r2SCAN molecular dynamics run on pristine Cu(100), recoil ejection of Cu from the surface, recoil at 50° to the outward surface normal, random open azimuth, outermost Cu with 8 Cu-Cu bonds to the surface, 1.01 nm² periodic cell, 0 K (remark: this method missed its lab check on differences between elements' cohesive energies; may be off, as the trajectory didn't conserve energy well; it probably has to squeeze past another atom; a weaker kick sends it skimming sideways, and might free it in the end) finished: recoil energy threshold = 8.77 eV, ratio of threshold recoil energy to frozen-atom removal energy = 1.93
r2SCAN molecular dynamics run on bare β-Si3N4(10-10), recoil ejection of N from the surface, N recoil perpendicular to and away from the surface, site 0.02 Å below the outermost atom, 3 N–Si surface bonds, cell area 1.32 nm², 0 K (remark: not checked against measurements) finished: recoil energy threshold = 13.0 eV, ratio of threshold recoil energy to frozen-atom removal energy = 1.33
r2SCAN molecular dynamics run on α-quartz SiO2(0001), bare surface closed by siloxane (Si–O–Si) bridges, with HF added at 4.9 per nm², recoil ejection of SiF2 from the surface, SiF2 recoiling as a unit along the outward normal, bound to the surface by 2 Si–O bonds, its Si initially 1.34 Å below the uppermost atom, 1.44 nm² supercell at 0 K (remark: not checked against measurements; may be off, as the trajectory didn't conserve energy well; the threshold for a recoil of one of its atoms alone could be quite different) finished: recoil ejection threshold for Si leaving as SiF2O = 17.3 eV
r2SCAN molecular dynamics run on fluorinated α-Al2O3(0001), with 15.3 bridging F per nm², then modified (O replaced by 2 F: 0.7 per nm²), recoil ejection of O from the surface, O recoil perpendicular to and away from the surface, site 4.54 Å below the outermost atom, 3 O–Al surface bonds, cell area 1.37 nm², 0 K (remark: not checked against measurements; it probably has to squeeze past another atom) finished: recoil energy threshold = 24.4 eV, ratio of threshold recoil energy to frozen-atom removal energy = 2.38
r2SCAN molecular dynamics run on Si(110) with one H on every top Si atom and 6.4 per nm² of further H added, recoil ejection of H from the surface, outermost H coordinated to 1 Si of the surface, kicked straight out along the normal, lateral cell area 1.25 nm², 0 K (remark: this method missed its lab check on differences between elements' cohesive energies) finished: recoil energy threshold = 3.95 eV, ratio of threshold recoil energy to frozen-atom removal energy = 1.03
r2SCAN molecular dynamics run on rearranged form of amorphous HfO2 with F, recoil ejection of F from the surface, kick along the outward normal to the F atom, which has 1 F-Hf bond to the surface and is outermost, 1.19 nm² cell at 0 K (remark: not checked against measurements; the fragment may still share charge with the slab where its flight was stopped; a learned potential made the glass) finished: recoil energy threshold = 7.83 eV, ratio of threshold recoil energy to frozen-atom removal energy = 1.07
r2SCAN molecular dynamics run on initially bare TiN(100), with N replaced by O at 5.6 per nm², recoil ejection of Ti from the surface, Ti pushed directly away from the surface along its normal, 3 Ti-N and 2 Ti-O bonds holding it, 0.27 Å beneath the uppermost atom, 0.71 nm² cell at 0 K (remark: not checked against measurements; the free atom's calculated spin isn't the real one's) finished: recoil energy threshold = 7.63 eV, ratio of threshold recoil energy to frozen-atom removal energy = 0.98
r2SCAN molecular dynamics run on bare (10-10) surface of wurtzite ZnO, recoil ejection of O from the surface, recoil of the topmost O atom (3 O-Zn bonds to the surface) at 50° to the outward normal, random open azimuth, 1.34 nm² supercell at 0 K (remark: not checked against measurements; may be off, as the trajectory didn't conserve energy well; a weaker kick sends it skimming sideways, and might free it in the end) finished: recoil energy threshold = 9.41 eV, ratio of threshold recoil energy to frozen-atom removal energy = 1.51
r2SCAN molecular dynamics run on 2×1-reconstructed Si0.5Ge0.5(100) with one H on each dimer atom, modified by H-to-F replacement at 6.5 per nm², recoil ejection of F from the surface, outermost F coordinated to 1 Si of the surface, kicked straight out along the normal, lateral cell area 1.22 nm², 0 K (remark: not checked against measurements; may be off, as the trajectory didn't conserve energy well) finished: recoil ejection threshold for F leaving as F3Si = 4.69 eV
r2SCAN molecular dynamics run on pristine Ru(10-10), recoil ejection of Ru from the surface, recoil at 25° to the outward surface normal, random open azimuth, outermost Ru with 8 Ru-Ru bonds to the surface, 0.92 nm² periodic cell, 0 K (remark: this method missed its lab check on differences between elements' cohesive energies; r2SCAN probably overstates the slab's magnetism; a weaker kick sends it skimming sideways, and might free it in the end) finished: recoil energy threshold = 10.8 eV, ratio of threshold recoil energy to frozen-atom removal energy = 1.40
r2SCAN molecular dynamics run on clean Al(111) + 4.8 O/nm², recoil ejection of O from the surface, O recoil perpendicular to and away from the surface, site 0.01 Å below the outermost atom, 3 O–Al surface bonds, cell area 0.83 nm², 0 K (remark: this method missed its lab check on differences between elements' cohesive energies) finished: recoil energy threshold = 9.59 eV, ratio of threshold recoil energy to frozen-atom removal energy = 1.22
r2SCAN molecular dynamics run on clean Mo(110) + 1.2 F/nm², recoil ejection of MoF from the surface, kick along the outward normal to the group MoF as a whole with ligands that it shared with its neighbours, which has 10 Mo-Mo and 2 F-Mo bonds to the surface and whose Mo lies 1.48 Å below the highest atom, 0.84 nm² cell at 0 K (remark: this method missed its lab check on differences between elements' cohesive energies; the threshold for a recoil of one of its atoms alone could be quite different) finished: recoil energy threshold = 8.77 eV, ratio of threshold recoil energy to frozen-atom removal energy = 1.02
r2SCAN molecular dynamics run on bare bixbyite Y2O3(111), recoil ejection of O from the surface, kick along the outward normal to the O atom, which has 3 O-Y bonds to the surface and is outermost, 1.94 nm² cell at 0 K (remark: not checked against measurements) finished: recoil energy threshold = 9.89 eV, ratio of threshold recoil energy to frozen-atom removal energy = 1.03